DFT results

DFT (PBEsol) gives HfTiSi2 (Pmn21) a volume of 15.7 Å³/atom.